Formula; Space group; Theory; Crystal density [g/cm^3]; ΔE vs. competing phases [meV/atom]; Energy of cohesion [eV atom⁻¹]
Na2LaAuO3; P4/mmm; r²SCAN+rVV10; 6.62; 20; 4.75